formula & space group & system & theory & remark & result \\
\hline
PdLi & P6̄m2, No. 187 & r2SCAN structure & LAK & - & ρ₀λ product along a (constant mean free path approximation) 9.38 ×10⁻¹⁶ Ω m²; ρ₀λ product along c (constant mean free path approximation) 31.0 ×10⁻¹⁶ Ω m²; resistivity × mean free path (constant MFP, based on direction-averaged conductivity) 12.2 ×10⁻¹⁶ Ω m² \\
Ga₇Co₂Mg₃ & C2/c, No. 15 & r2SCAN structure, axes a < c < b & HSE06 hybrid DFT & - & resistivity × mean free path (constant MFP, based on direction-averaged conductivity) 20.7 ×10⁻¹⁶ Ω m² \\
Nb₇As₄ & C2/m, No. 12 & r2SCAN structure, axes b < c < a & LAK & - & resistivity × mean free path (constant MFP, based on direction-averaged conductivity) 22.2 ×10⁻¹⁶ Ω m² \\
Y2B3C2 & Cmmm & r2SCAN structure, axes a < c < b & r2SCAN meta-GGA & - & ρ₀λ product along a (constant mean free path approximation) 15.5 ×10⁻¹⁶ Ω m²; ρ₀λ product along b (constant mean free path approximation) 10.2 ×10⁻¹⁶ Ω m²; ρ₀λ product along c (constant mean free path approximation) 17.5 ×10⁻¹⁶ Ω m²; resistivity × mean free path (constant MFP, based on direction-averaged conductivity) 13.7 ×10⁻¹⁶ Ω m² \\
PtSrSb & P6̄m2, No. 187 & r2SCAN structure & DFT (PBEsol) & without dispersion, so weakly bound layers or chains may lie too far apart & ρ₀λ product along a (constant mean free path approximation) 13.6 ×10⁻¹⁶ Ω m²; ρ₀λ product along c (constant mean free path approximation) 27.6 ×10⁻¹⁶ Ω m²; resistivity × mean free path (constant MFP, based on direction-averaged conductivity) 16.4 ×10⁻¹⁶ Ω m² \\
shandite-type Tl₂Pd₃S₂ & - & r2SCAN structure & LAK & - & ρ₀λ product along a (constant mean free path approximation) 24.9 ×10⁻¹⁶ Ω m²; ρ₀λ product along c (constant mean free path approximation) 23.5 ×10⁻¹⁶ Ω m²; resistivity × mean free path (constant MFP, based on direction-averaged conductivity) 24.4 ×10⁻¹⁶ Ω m² \\
alpha-Ti & P6₃/mmc, No. 194 & - & RPBE & not checked against measurements; the lattice has imaginary phonons at 295 K in one or more functionals & ρ₀λ product along a (constant mean free path approximation) 12.8 ×10⁻¹⁶ Ω m²; ρ₀λ product along c (constant mean free path approximation) 10.4 ×10⁻¹⁶ Ω m²; orientation-averaged ρ₀λ figure of merit in the constant-mean-free-path approximation 11.9 ×10⁻¹⁶ Ω m² \\
AlNiLu & P6̄2m, No. 189 & r2SCAN structure & DFT (PBEsol) & - & ρ₀λ product along a (constant mean free path approximation) 18.1 ×10⁻¹⁶ Ω m²; ρ₀λ product along c (constant mean free path approximation) 7.32 ×10⁻¹⁶ Ω m²; resistivity × mean free path (constant MFP, based on direction-averaged conductivity) 12.2 ×10⁻¹⁶ Ω m² \\
L12 Rh₃Zr & - & - & DFT (PBEsol) & not checked against measurements & product of bulk resistivity and electron mean free path, ρ₀λ, for constant mean free path 7.08 ×10⁻¹⁶ Ω m² \\
SnNi₂Sc₂ & P4/mbm, No. 127 & r2SCAN structure & r²SCAN+SOC & - & ρ₀λ product along a (constant mean free path approximation) 18.6 ×10⁻¹⁶ Ω m²; ρ₀λ product along c (constant mean free path approximation) 7.52 ×10⁻¹⁶ Ω m²; resistivity × mean free path (constant MFP, based on direction-averaged conductivity) 12.5 ×10⁻¹⁶ Ω m² \\
half-Heusler BiNiMg & - & - & r²SCAN (VASP) & not checked against measurements & product of bulk resistivity and electron mean free path, ρ₀λ, for constant mean free path 11.2 ×10⁻¹⁶ Ω m² \\
Au₂Ca & Imma, No. 74 & r2SCAN structure, axes a < b < c & HSE06 hybrid DFT & - & ρ₀λ product along a (constant mean free path approximation) 12.3 ×10⁻¹⁶ Ω m²; ρ₀λ product along b (constant mean free path approximation) 20.7 ×10⁻¹⁶ Ω m²; ρ₀λ product along c (constant mean free path approximation) 14.8 ×10⁻¹⁶ Ω m²; resistivity × mean free path (constant MFP, based on direction-averaged conductivity) 15.2 ×10⁻¹⁶ Ω m² \\
NiGe₂ & Cmce, No. 64 & r2SCAN structure, axes c < b < a & r2SCAN meta-GGA & - & ρ₀λ product along a (constant mean free path approximation) 20.7 ×10⁻¹⁶ Ω m²; ρ₀λ product along b (constant mean free path approximation) 10.5 ×10⁻¹⁶ Ω m²; ρ₀λ product along c (constant mean free path approximation) 10.3 ×10⁻¹⁶ Ω m²; resistivity × mean free path (constant MFP, based on direction-averaged conductivity) 12.5 ×10⁻¹⁶ Ω m² \\
Ca5Pt2 & C2/c & r2SCAN structure, axes b < c < a & r2SCAN meta-GGA & - & resistivity × mean free path (constant MFP, based on direction-averaged conductivity) 27.9 ×10⁻¹⁶ Ω m² \\
Au₃Rb₂ & Immm, No. 71 & r2SCAN structure, axes a < b < c & r2SCAN meta-GGA & - & ρ₀λ product along a (constant mean free path approximation) 23.7 ×10⁻¹⁶ Ω m²; ρ₀λ product along b (constant mean free path approximation) 23.1 ×10⁻¹⁶ Ω m²; ρ₀λ product along c (constant mean free path approximation) 77.3 ×10⁻¹⁶ Ω m²; resistivity × mean free path (constant MFP, based on direction-averaged conductivity) 30.5 ×10⁻¹⁶ Ω m² \\
CsCl-type Mg₀.₅Hg₀.₅ & - & r2SCAN structure & r²SCAN+SOC & - & product of bulk resistivity and electron mean free path, ρ₀λ, for constant mean free path 8.84 ×10⁻¹⁶ Ω m² \\
Sc₂BC₂ & I4/mmm, No. 139 & r2SCAN structure & r2SCAN meta-GGA & - & ρ₀λ product along a (constant mean free path approximation) 20.6 ×10⁻¹⁶ Ω m²; ρ₀λ product along c (constant mean free path approximation) 10.6 ×10⁻¹⁶ Ω m²; resistivity × mean free path (constant MFP, based on direction-averaged conductivity) 15.6 ×10⁻¹⁶ Ω m² \\
Ir₅Mg₂B₂As & P4/mbm, No. 127 & r2SCAN structure & DFT (PBEsol) & - & ρ₀λ product along a (constant mean free path approximation) 29.6 ×10⁻¹⁶ Ω m²; ρ₀λ product along c (constant mean free path approximation) 9.05 ×10⁻¹⁶ Ω m²; resistivity × mean free path (constant MFP, based on direction-averaged conductivity) 16.9 ×10⁻¹⁶ Ω m² \\
YGe₃ & Cmcm, No. 63 & r2SCAN structure, axes c < a < b & DFT (PBEsol) & - & ρ₀λ product along a (constant mean free path approximation) 12.9 ×10⁻¹⁶ Ω m²; ρ₀λ product along b (constant mean free path approximation) 37.5 ×10⁻¹⁶ Ω m²; ρ₀λ product along c (constant mean free path approximation) 11.8 ×10⁻¹⁶ Ω m²; resistivity × mean free path (constant MFP, based on direction-averaged conductivity) 15.9 ×10⁻¹⁶ Ω m² \\
In₃Ir & Pnma, No. 62 & r2SCAN structure, axes c < a < b & r²SCAN+SOC & - & ρ₀λ product along a (constant mean free path approximation) 25.1 ×10⁻¹⁶ Ω m²; ρ₀λ product along b (constant mean free path approximation) 25.0 ×10⁻¹⁶ Ω m²; ρ₀λ product along c (constant mean free path approximation) 24.2 ×10⁻¹⁶ Ω m²; resistivity × mean free path (constant MFP, based on direction-averaged conductivity) 24.7 ×10⁻¹⁶ Ω m² \\
Y₅Si₃H & P6₃/mcm, No. 193 & r2SCAN structure & DFT (PBEsol) & a lower, magnetic state may exist & ρ₀λ product along a (constant mean free path approximation) 38.3 ×10⁻¹⁶ Ω m²; ρ₀λ product along c (constant mean free path approximation) 20.4 ×10⁻¹⁶ Ω m²; resistivity × mean free path (constant MFP, based on direction-averaged conductivity) 29.7 ×10⁻¹⁶ Ω m² \\
HgPdLa & P6̄2m, No. 189 & r2SCAN structure & DFT (PBEsol) & - & ρ₀λ product along a (constant mean free path approximation) 21.8 ×10⁻¹⁶ Ω m²; ρ₀λ product along c (constant mean free path approximation) 12.0 ×10⁻¹⁶ Ω m²; resistivity × mean free path (constant MFP, based on direction-averaged conductivity) 17.1 ×10⁻¹⁶ Ω m² \\
Al₄CoLa & Pmma, No. 51 & r2SCAN structure, axes b < c < a & r²SCAN+SOC & - & ρ₀λ product along a (constant mean free path approximation) 59.1 ×10⁻¹⁶ Ω m²; ρ₀λ product along b (constant mean free path approximation) 76.8 ×10⁻¹⁶ Ω m²; ρ₀λ product along c (constant mean free path approximation) 56.2 ×10⁻¹⁶ Ω m²; resistivity × mean free path (constant MFP, based on direction-averaged conductivity) 62.8 ×10⁻¹⁶ Ω m² \\
Ga₂La & P6/mmm, No. 191 & r2SCAN structure & HSE06 hybrid DFT & the lattice has imaginary phonons at 295 K in one or more functionals & ρ₀λ product along a (constant mean free path approximation) 16.2 ×10⁻¹⁶ Ω m²; ρ₀λ product along c (constant mean free path approximation) 21.5 ×10⁻¹⁶ Ω m²; resistivity × mean free path (constant MFP, based on direction-averaged conductivity) 17.7 ×10⁻¹⁶ Ω m² \\